Simulation summary

According to LDA, the (100) surface of Ca2Mg5Y (space group I4/mmm) (10.7 Å film) (remark: doubtful: it includes the strain energy of another functional's geometry) has a surface energy of 0.77 J/m².

At the PET-OMat-S (machine-learned potential) level, tetragonal AlP(001) surface (space group P4<sub>2</sub>/mnm) (11.7 Å thick film) shows a surface energy of 0.82 J/m².